Crystal, Space group, System, Theory, Average volume per atom [A^3/atom]
MgZnPI, P3m1, at 2 gigapascals, DFT-PBE, 27.5